Calculated properties

## Hf3Sn(100) slab in I4/mmm, no. 139
r2SCAN results
vacuum work function: 4.01 eV

## Ba3Au2Sn3(010) slab in Cmcm, no. 63
PBEsol results
vacuum work function: 2.39 eV

## Ti4BN2 in Cmcm, (001) surface
r2SCAN results
vacuum work function: 3.90 eV

## TaPt3(100) slab in Pmmn, no. 59
r2SCAN results
vacuum work function: 5.08 eV

## SrPd4Si2 in P42/mnm, (100) surface
r2SCAN results
vacuum work function: 2.60 eV

## CsCl-type YRh(110) slab
r2SCAN results
vacuum work function: 3.59 eV

## PrAg2Sn2(103) slab in I4/mmm, no. 139
r2SCAN+rVV10 results
vacuum work function: 4.07 eV

## Sc5GaTe4(001) slab in I4/m, no. 87
r2SCAN+rVV10 results
vacuum work function: 3.51 eV

## Co3InN(111) slab in Pm-3m, no. 221
r2SCAN results
vacuum work function: 4.74 eV

## Na5Ca2(10-17) slab in R-3m, no. 166
r2SCAN results
vacuum work function: 2.92 eV

## YTaN2(111) slab in Pnma, no. 62
r2SCAN results
vacuum work function: 3.16 eV

## Zr2CuSi4(111) slab in Cmcm, no. 63
r2SCAN+rVV10 results
vacuum work function: 4.27 eV